Calculated properties

crystal, space group, system, theory, remark, me* [m_e], measured
NaCaIn3P4, P-43m, -, PBE+D4, -, 0.07, -
InGa3Se3S, P3m1, "+1.5% uniaxial strain along [0001], other dimensions held", DFT (LDA), -, 0.11, -
Sn2K2AsSb, "P3m1, trigonal", +2% uniaxial strain along [1-100], PW91, doubtful: the gap is so narrow that the bands may be inverted, 0.24, -
NaMnAs, P4/nmm, +1.2% biaxial strain in the (110) plane, DFT (LDA), doubtful: the gap is so narrow that the bands may be inverted, 1.47, -
α-Si3N4, P31c, -1.5% biaxial strain in the (0001) plane, DFT (PBE), -, 0.71, "Si3N4 (amorphous): electron mass 0.5 m_e (film, approximate value)"
AlSc2N3, "Immm, orthorhombic", +0.5% biaxial strain in the (001) plane, optB88-vdW, doubtful, 0.33, -
MoSe2, -, "2D sheet, +0.75% biaxial strain in its plane", DFT (LDA), -, 0.47, -
ZrAl2BaO6, "R32, rhombohedral", at 4.5 GPa, DFT (PBEsol), -, 1.57, -